Calculated properties

## bare Mo(110), band of the symmetric Mo-O stretch of OH bonded to three Mo (one mode per cell) at the reacting site after the step H2O → OH* + H* (H2O dissociates at a bond to H), 1.1 nm² cell
r²SCAN+rVV10 results
remark: the product may have lower forms
mean internuclear distance r of the bonds taking part in the stretch: 2.179 angstrom
bond-parallel Cartesian force constant k_∥ between the two bonded atoms: 6.2 eV/Å²

## amorphous In-Ga-Zn-O (In:Ga:Zn = 2:3:1), In atom (bonded to 5 O at 2.05 to 2.26 Å), defect-free, melt-quenched sample 6
LAK on r²SCAN geometries results
remark: such values missed their lab check, which had only other elements; a learned potential made the glass; the sign means little, as η is near 1
C_Q(¹¹⁵In): 160 MHz

## added Zn atom in a-La2Si2O7, midgap Fermi level
PBEsol on r²SCAN geometries results
remark: not checked against measurements; a learned potential made the glass
ground-state charge state: 2 e

## reaction CH3OH* → CH3* + OH* on Ru(0001) precovered with 1.3 dmpd per nm², 1.59 nm² cell, dmpd: 2,4-dimethylpentadienyl
RPBE//rev-vdW-DF2 results
remark: a structure isn't fully relaxed; the clean surface's cell may differ in width
transition-state energy relative to that on the clean surface, both referenced to the gas phase: -0.16 eV

## O interstitial near the amorphous HfO2/amorphous In2O3 interface, z = 6.8 Å into a-In2O3 (z = 0 at interface 1), bonding neighbors: q = +2, 1 In + 2 O, and q = -2, 4 In
DFT-HSE06 results
remark: one site in one model; its depth differs with its charge
net spin moment, q = -2: 0.00 μ_B
nearest-neighbour distance of the O atom (O–In), q = -2: 2.031 angstrom
intrinsic atomic orbital charge, O atom, q = -2: -0.83 e

## hydroxylated α-cristobalite SiO2(101) (single silanols, 4.9 OH/nm²), reaction O-H* + BCl3 + NMe3 → O-BCl2* + NMe3·HCl (first ligand exchange), computational cell spanning 1.63 nm^2
r²SCAN+rVV10 results
remark: other bonds change too
ΔE_ZPE for the forward barrier from the adsorbed state: -0.10 eV
zero-point correction to E_TS − E(separated reactants): 0.07 eV
ΔZPE (separated reactants → separated products): 0.04 eV

## chlorine-passivated Si0.5Ge0.5(100)-2×1 surface with a single Cl bonded to every dimer atom, etch step (*Ge)SiCl3 + H(g) → *Ge• + SiHCl3(g) (H• breaking the last Si-Ge back bond, from the Si side; once the site has reacted with 2 Cl2), at a site with one Si that starts bonded to Cl at 2.07, Cl at 2.07, Cl at 2.08, Cl at 2.69 and Ge at 2.55 Å, whose 2.55 Å bond breaks, 1.22 nm² cell
r²SCAN+rVV10 results
remark: includes the strain of a crowded layer; its k-points omit Γ, so the gap may be too wide; one random arrangement of the alloy
slab HOMO energy vs. vacuum before the reaction step: -6.47 eV
lowest unoccupied level of the slab relative to the vacuum level before reaction: -4.92 eV

## the reaction CoCp2* → Co(Cp)* + (Cp)* on Co/Si-terminated CoSi(100) precovered with 14.1 Si per nm², 1.56 nm² cell
optB88-vdW//rev-vdW-DF2 results
remark: the same calculation in rev-vdW-DF2 missed its lab check on clean surfaces' barriers; DFT didn't follow the whole path
activation energy from the adsorbed reactant: 1.26 eV
transition-state energy relative to the gas-phase reactant: -0.02 eV

## gas-phase dissociation Pt(CO)2(thf)⁺ → Pt(CO)2 + THF⁺, thf: tetrahydrofuran
ωB97M-V//ωB97X-D3(BJ) results
remark: not checked against measurements
ΔE_diss(0 K): 2.26 eV

## scandium-doped Hf0.25Zr0.75O2 in the polar Pca2_1 phase, Sc on 6.25% of cation sites with compensating V_O on 1.56% of O sites, zero stress, one Zr23Hf7Sc2O63 SQS supercell, coherent switching, oxygen moving across the cation planes, Pbcm pathway
HSE06 on r²SCAN+rVV10 geometries results
calculated band gap (at the transition state): 4.89 eV

## amorphous oxide of Ga and Zn in the atomic ratio 1:1, Zn atom (neighbours O at 1.95, 1.99, 2.00 and 2.24 Å; nearest metal Zn at 2.76 Å; 3.96 Å from the defect) at an O vacancy (charge +2; the missing O was bonded to 2 Ga and 2 Zn; nearest metals Ga at 1.9 Å, Zn at 2.2 Å, Zn at 2.3 Å, Ga at 3.3 Å and Zn at 3.6 Å)
HSE06 ΔSCF on r²SCAN geometries results
remark: not checked against measurements; a learned potential made the glass; includes a lasting rearrangement of the glass; without the cell's charged background, about 0.2 eV higher per unit of positive charge
E_B(Zn 2p) − ⟨E_B(Zn 2p, defect-free film)⟩: 0.87 eV

## Mo(HI)NI* on the Mo/N-terminated β-Mo2N(001) surface
rev-vdW-DF2 results
remark: some starts fell apart, so it may be short-lived
Mo–N bond length in the adsorbate: 2.01 angstrom

## fluorinated monoclinic HfO2(001), with 7.6 bridging F per nm², B atom (bonded to 4 H and B; 2.5 Å above the adsorbate-free surface's top heavy atom) of intact adsorbed B2H6, coverage 0.95 per nm²
r²SCAN ΔSCF on r²SCAN+rVV10 geometries results
remark: not checked against measurements; one of several forms of this termination; the surface is metastable, as it has a lower form; at best metastable, as a reacted form is lower
B 1s core-electron binding energy shift (ΔCEBE) relative to B bound to 4 H and B in an isolated B2H6 molecule: -0.70 eV
ΔBE_initial-state(B 1s) vs. B bonded to 4 H and B in B2H6(g): 0.56 eV
relaxation contribution to the B 1s chemical shift, referenced to boron bonded to 4 H and one B in the free B2H6 molecule: -1.26 eV

## thermal atomic layer deposition of Ti5Si3 from TiI4 followed by SiH4 on the mixed Si/Ti-terminated Ti5Si3(0001) surface, doses: 10 Pa for 2 s then 100 Pa for 10 s, with 5 s purges
a mean-field microkinetic model on rev-vdW-DF2 (worse than guessing on published processes) results
remark: this model missed its lab check; by-products leave only because the model's crowding weakens their binding; self-limited growth, off the film's composition
net Si gain per ALD cycle at a substrate temperature of 300 °C: 3.6 atoms/nm²
net Ti gain per ALD cycle at a substrate temperature of 300 °C: 1.8 atoms/nm²
net Si gain per ALD cycle at a substrate temperature of 400 °C: 5.8 atoms/nm²
net Ti gain per ALD cycle at a substrate temperature of 400 °C: 2.9 atoms/nm²

## shorted metal-ferroelectric-metal structure of Pca2_1 Hf0.5Zr0.5O2(001) with O-terminated IrO2(100) as top and bottom electrodes, 8 cation planes thick, ordered alloy, rutile IrO2 strained to fit the film, abrupt single-domain model, polarization counted from cubic fluorite, with 1/2 O removed for each outermost cation at its top interface, polarized away from the top interface
r²SCAN+rVV10 results
remark: the same calculation in HSE06 missed its lab check
n-type SBH (polarization away from the interface): 2.41 eV
Φ_n (P pointing toward the interface): 1.45 eV
hole barrier Φ_h at the interface with negative bound polarization charge: 2.18 eV
Schottky barrier for holes Φ_Bp (P toward the contact): 3.14 eV

## amorphous In-Ga-Zn-O (In:Ga:Zn = 10:1:1), O atom (bonded to 3 In; to 4 In without the defect; 3.11 Å from the defect) at interstitial H (charge +1; as a hydroxyl; nearest metals In at 2.7 Å, In at 2.7 Å, In at 2.9 Å, Zn at 3.1 Å and In at 3.1 Å)
DFT-r2SCAN results
remark: such values missed their lab check; a learned potential made the glass
C_Q (e²qQ/h) of ¹⁷O: 3.89 MHz
electric field gradient asymmetry parameter: 0.48

## fluorinated m-ZrO2(-111), F areal density 18.0 × 10¹⁴ cm⁻², reaction Zr(hfac)* + 3 F* → Zr vacancy + ZrF3(hfac)(g) at a top Zr atom (originally bonded to 6 F; already out on the surface, 6.4 Å from its lattice site), surface: rebuilt, cell area: 1.33 nm²
HSE06-D3(BJ)//r²SCAN+rVV10 results
remark: not checked against measurements; the surface has many rebuilt forms, and lower ones may exist; the surface is metastable, as it has a lower form
desorption energy of the etching product: 2.74 eV

## substitutional C on a Si site at the C54 TiSi2(001)/Ta-terminated WC-type TaN(0001) coincidence interface, one solute atom per 1.38 nm², matched at 7:19 surface cells, rotated by 4.2°, TaN strained by -1.2% and -1.8%, with a the shortest axis and c the longest
RPBE results
remark: the same calculation in r2SCAN missed its lab check; an idealized interface, with no sites tried inside the TaN; a lower, rearranged form on a fracture surface isn't counted; may depend strongly on the coverage; the conductor would break within itself first
free-surface minus interface segregation energy per solute atom (Rice-Wang, negative = embrittling), with the solute on the TiSi2 fracture surface: -0.35 eV

## Zn-on-Al substitutional defect near the amorphous Al2O3/amorphous InGa3Zn2O8 heterointerface, 0.7 Å into the amorphous Al2O3 from interface 1, at a site bonded to 6 O, Fermi level at the VBM of amorphous InGa3Zn2O8, against hcp Zn and fcc Al
DFT-r2SCAN results
remark: one site in one model; not checked against measurements
ΔE_f, charge state -1: 6.13 eV

## h-BN, Si-Be pair (Si_{B}–Be_{B}), at the measured lattice, charge 0, atom: Be with 3 N at 1.54 to 1.56 Å, part of the defect
DFT-r2SCAN results
ground-state Bader charge of Be: 1.66 e

## InAl3P4 in P-43m, Y on Al's site, an ordered alloy, in the growth that favours it most, with chemical potentials relative to the elements of -3 eV for Y and -0.74 eV for Al
r²SCAN with HSE06 band edges results
remark: not checked against measurements
formation energy at the VBM for charge state 0: 1.95 eV
formation energy (E_F = E_g/2): 1.95 eV

## an extra Rh atom in amorphous Zr2Al2O7, charge +3, Fermi level at mid-gap, mean over cells' lowest sites
PBEsol on r²SCAN geometries results
remark: not checked against measurements; a learned potential made the glass
solution energy relative to bulk Rh: 3.24 eV
solution energy relative to a free rhodium atom: -3.43 eV

## F-terminated Si(111) with one F per top-layer Si atom, etch step (*Si)3SiF + NF3(g) → (*Si)2SiF2 + *Si(NF2) (NF3 breaking the Si-Si back bond), in-plane supercell area: 1.15 nm2
rev-vdW-DF2//r²SCAN+rVV10 results
remark: r2SCAN+rVV10 missed its lab check on barriers; a lower path may exist; a structure isn't fully relaxed; the path was followed in a higher electronic state; the saddle covers only part of the step
ΔE_TS (relative to the separated reactants): 0.40 eV

## amorphous oxide of Ga and Zn in the atomic ratio 1:2, O atom (bonded to 4 Zn; 3.56 Å from the defect) at interstitial H (charge -1; as a hydroxyl; nearest metals Zn at 2.4 Å, Zn at 2.4 Å, Ga at 2.5 Å, Zn at 2.9 Å and Zn at 3.1 Å)
HSE06 on r²SCAN geometries results
remark: such values missed their lab check; a learned potential made the glass; metals trap two of the electrons, and in HSE06 such forms are almost never as stable as charge +1; includes a lasting rearrangement of the glass
C_Q (e²qQ/h) of ¹⁷O: 2.53 MHz